compound  symmetry  case  method  result  observed
Mg2GeO4  Fd-3m  Se substituting for O, 1 in 32  r2SCAN50  calculated largest energy gap near the Fermi level 6.710 eV; calculated ε(lowest unoccupied) − ε(highest occupied) 6.710 eV  Mg2GeO4 (spinel, Fd-3m): optical gap 5.1 eV (film, spectroscopic ellipsometry)
Ga2AuPt  No. 26  -  PBEsol  cell volume per atom 16 A^3/atom  -